DFT results

When ZrO₂ in the polar orthorhombic Pca2_1 structure with Gd replacing 12.5% and Ti replacing 6.25% of the cations, charge-balanced by vacancies on 3.12% of the O sites (stress-free, one quasi-random Zr26Gd4Ti2O62 cell, single domain, axis 1 the long one and 3 along the polarization as counted from fluorite) is calculated with r²SCAN+rVV10 (remark: not checked against measurements; the polar phase is strongly distorted), the elastic tensor component C44 is 71 GPa, the elastic tensor component C55 is 64 GPa and the elastic tensor component C66 is 81 GPa. We ran DFT (LDA) on Sc/F co-substituted polar orthorhombic ZrO₂, Sc at 3.12% of the cation sublattice and F at 1.56% of the anion sublattice (stress-free, one quasi-random Zr31ScO63F cell, single domain, axis 1 the long one and 3 along the polarization as counted from fluorite) (remark: not checked against measurements) and found that its elastic tensor component C44 is 86 GPa, its elastic tensor component C55 is 93 GPa and its elastic tensor component C66 is 129 GPa. We ran DFT (LDA) on polar orthorhombic (Pca21) ZrO₂ with Y on 6.25% of the cation sites and Nb on 6.25% of the cation sites ((001) film at +2% biaxial strain, one quasi-random Zr28Y2Nb2O64 cell, single domain, axis 1 the long one and 3 along the polarization as counted from fluorite) (remark: not checked against measurements) and found that its elastic tensor component C44 is 81 GPa, its elastic tensor component C55 is 76 GPa and its elastic tensor component C66 is 105 GPa. When polar orthorhombic Hf₀.₅Zr₀.₅O₂ containing Si on 3.12% of cation sites and uncompensated V_O on 1.56% of O sites (stress-free, one quasi-random Zr16Hf15SiO63 cell, single domain, axis 1 the long one and 3 along the polarization as counted from fluorite) is calculated with hybrid DFT (HSE06) (remark: not checked against measurements), the elastic tensor component C44 is 88 GPa, the elastic tensor component C55 is 81 GPa and the elastic tensor component C66 is 115 GPa. We ran DFT-PBEsol on ZrO₂ (Pca2₁) ((011) film at -3% biaxial strain, single domain, axis 1 the long one and 3 along the polarization as counted from fluorite) (remark: not checked against measurements) and found that its elastic tensor component C44 is 77 GPa, its elastic tensor component C55 is 94 GPa and its elastic tensor component C66 is 135 GPa. When gadolinium-doped HfO₂ in the polar Pca2_1 phase, Gd on 6.25% of cation sites with compensating V_O on 1.56% of O sites ((111) film at +2% biaxial strain, one quasi-random Hf30Gd2O63 cell, single domain, axis 1 the long one and 3 along the polarization as counted from fluorite) is calculated with DFT (LDA) (remark: not checked against measurements), the elastic tensor component C44 is 82 GPa, the elastic tensor component C55 is 68 GPa and the elastic tensor component C66 is 107 GPa. We ran r²SCAN+rVV10 on polar orthorhombic ZrO₂ (Pca21) with clustered Ge dopants on 12.5% of the cation sites (stress-free, Zr28Ge4O64 cell, single domain, axis 1 the long one and 3 along the polarization as counted from fluorite) (remark: not checked against measurements) and found that its elastic tensor component C44 is 82 GPa, its elastic tensor component C55 is 49 GPa and its elastic tensor component C66 is 99 GPa. When polar orthorhombic (Pca21) HfO2 with uncompensated vacancies on 1.56% of the O sites ((001) film at +2% biaxial strain, Hf32O63 cell, single domain, axis 1 the long one and 3 along the polarization as counted from fluorite) is calculated with DFT (LDA) (remark: not checked against measurements), the elastic tensor component C44 is 92 GPa, the elastic tensor component C55 is 89 GPa and the elastic tensor component C66 is 125 GPa. We ran DFT (r2SCAN) on aluminum-doped HfO₂ in the polar Pca2_1 phase, Al on 6.25% of cation sites with compensating V_O on 1.56% of O sites (stress-free, one quasi-random Hf30Al2O63 cell, single domain, axis 1 the long one and 3 along the polarization as counted from fluorite) (remark: not checked against measurements) and found that its elastic tensor component C44 is 77 GPa, its elastic tensor component C55 is 61 GPa and its elastic tensor component C66 is 103 GPa. When polar orthorhombic (Pca21) ZrO2 with Sr on 3.12% of the cation sites and compensating vacancies on 1.56% of the O sites (stress-free, one quasi-random Zr31SrO63 cell, single domain, axis 1 the long one and 3 along the polarization as counted from fluorite) is calculated with DFT (r2SCAN) (remark: not checked against measurements), the elastic tensor component C44 is 82 GPa, the elastic tensor component C55 is 76 GPa and the elastic tensor component C66 is 108 GPa. We ran DFT (r2SCAN) on polar orthorhombic (Pca21) Hf₀.₅Zr₀.₅O₂ with Y on 12.5% of the cation sites and Nb on 12.5% of the cation sites (stress-free, one quasi-random Hf12Zr12Y4Nb4O64 cell, single domain, axis 1 the long one and 3 along the polarization as counted from fluorite) (remark: not checked against measurements) and found that its elastic tensor component C44 is 83 GPa, its elastic tensor component C55 is 74 GPa and its elastic tensor component C66 is 115 GPa. We ran DFT (LDA) on polar orthorhombic HfO₂ containing Si on 3.12% of cation sites and uncompensated V_O on 3.12% of O sites (stress-free, one quasi-random Hf31SiO62 cell, single domain, axis 1 the long one and 3 along the polarization as counted from fluorite) (remark: not checked against measurements) and found that its elastic tensor component C44 is 94 GPa, its elastic tensor component C55 is 94 GPa and its elastic tensor component C66 is 134 GPa. We ran DFT (r2SCAN) on scandium-doped HfO₂ in the polar Pca2_1 phase, Sc on 6.25% of cation sites with compensating V_O on 1.56% of O sites ((001) film at -1% biaxial strain, one quasi-random Hf30Sc2O63 cell, single domain, axis 1 the long one and 3 along the polarization as counted from fluorite) (remark: not checked against measurements) and found that its elastic tensor component C44 is 92 GPa, its elastic tensor component C55 is 93 GPa and its elastic tensor component C66 is 134 GPa. We ran DFT (r2SCAN) on polar orthorhombic (Pca21) HfO₂ with La on 6.25% of the cation sites and Nb on 6.25% of the cation sites ((001) film at +2% biaxial strain, one quasi-random Hf28La2Nb2O64 cell, single domain, axis 1 the long one and 3 along the polarization as counted from fluorite) (remark: not checked against measurements) and found that its elastic tensor component C44 is 79 GPa, its elastic tensor component C55 is 41 GPa and its elastic tensor component C66 is 86 GPa. When polar orthorhombic (Pca21) ZrO₂ with Y on 6.25% of the cation sites and Nb on 6.25% of the cation sites (stress-free, one quasi-random Zr28Y2Nb2O64 cell, single domain, axis 1 the long one and 3 along the polarization as counted from fluorite) is calculated with DFT-PBEsol (remark: not checked against measurements), the elastic tensor component C44 is 79 GPa, the elastic tensor component C55 is 81 GPa and the elastic tensor component C66 is 116 GPa. When polar orthorhombic (Pca21) HfO2 with Al on 6.25% of the cation sites and compensating vacancies on 1.56% of the O sites, with the dopants filling adjacent cation planes in turn, normal to the polar phase's b axis (stress-free, Hf30Al2O63 cell, single domain, axis 1 the long one and 3 along the polarization as counted from fluorite) is calculated with DFT-PBEsol (remark: not checked against measurements), the elastic tensor component C44 is 80 GPa, the elastic tensor component C55 is 69 GPa and the elastic tensor component C66 is 110 GPa. When calcium-doped HfO₂ in the polar Pca2_1 phase, Ca on 3.12% of cation sites with compensating V_O on 1.56% of O sites ((111) film at 0% biaxial strain, one quasi-random Hf31CaO63 cell, single domain, axis 1 the long one and 3 along the polarization as counted from fluorite) is calculated with DFT (LDA) (remark: not checked against measurements), the elastic tensor component C44 is 91 GPa, the elastic tensor component C55 is 92 GPa and the elastic tensor component C66 is 130 GPa. When polar orthorhombic (Pca21) Hf0.5Zr0.5O2 with Lu on 6.25% of the cation sites and compensating vacancies on 1.56% of the O sites ((001) film at +2% biaxial strain, one quasi-random Hf15Zr15Lu2O63 cell, single domain, axis 1 the long one and 3 along the polarization as counted from fluorite) is calculated with DFT (r2SCAN) (remark: not checked against measurements), the elastic tensor component C44 is 80 GPa, the elastic tensor component C55 is 57 GPa and the elastic tensor component C66 is 92 GPa. When HfO₂:Ti (Pca2₁, Ti on 12.5% of cation sites) ((111) film at +2% biaxial strain, one quasi-random Hf28Ti4O64 cell, single domain, axis 1 the long one and 3 along the polarization as counted from fluorite) is calculated with DFT-PBEsol (remark: not checked against measurements), the elastic tensor component C44 is 77 GPa, the elastic tensor component C55 is 27 GPa and the elastic tensor component C66 is 97 GPa. We ran DFT (LDA) on magnesium-doped Hf₀.₅Zr₀.₅O₂ in the polar Pca2_1 phase, Mg on 3.12% of cation sites with compensating V_O on 1.56% of O sites ((001) film at 0% biaxial strain, one quasi-random Zr16Hf15MgO63 cell, single domain, axis 1 the long one and 3 along the polarization as counted from fluorite) (remark: not checked against measurements) and found that its elastic tensor component C44 is 84 GPa, its elastic tensor component C55 is 88 GPa and its elastic tensor component C66 is 125 GPa. When ZrO₂:Ce (Pca2₁, Ce on 6.25% of cation sites) ((001) film at +1% biaxial strain, one quasi-random Zr30Ce2O64 cell, single domain, axis 1 the long one and 3 along the polarization as counted from fluorite) is calculated with r²SCAN+rVV10 (remark: not checked against measurements), the elastic tensor component C44 is 83 GPa, the elastic tensor component C55 is 76 GPa and the elastic tensor component C66 is 108 GPa. We ran DFT (r2SCAN) on ZrO₂ in the polar orthorhombic Pca2_1 structure with La replacing 3.12% and Ga replacing 3.12% of the cations, charge-balanced by vacancies on 1.56% of the O sites (stress-free, one quasi-random Zr30LaGaO63 cell, single domain, axis 1 the long one and 3 along the polarization as counted from fluorite) (remark: not checked against measurements) and found that its elastic tensor component C44 is 83 GPa, its elastic tensor component C55 is 78 GPa and its elastic tensor component C66 is 107 GPa. When polar orthorhombic (Pca21) ZrO2 with Al on 6.25% of the cation sites and F on 3.12% of the anion sites (stress-free, one quasi-random Zr30Al2O62F2 cell, single domain, axis 1 the long one and 3 along the polarization as counted from fluorite) is calculated with hybrid DFT (HSE06) (remark: not checked against measurements), the elastic tensor component C44 is 78 GPa, the elastic tensor component C55 is 60 GPa and the elastic tensor component C66 is 101 GPa. When polar orthorhombic (Pca21) ZrO₂ with Gd on 6.25% of the cation sites and Ta on 6.25% of the cation sites (stress-free, one quasi-random Zr28Gd2Ta2O64 cell, single domain, axis 1 the long one and 3 along the polarization as counted from fluorite) is calculated with r²SCAN+rVV10 (remark: not checked against measurements), the elastic tensor component C44 is 85 GPa, the elastic tensor component C55 is 86 GPa and the elastic tensor component C66 is 122 GPa.